formula; space group; method; mean electron mass [m_e]
SnSi2O6; C2; mBJ; 0.79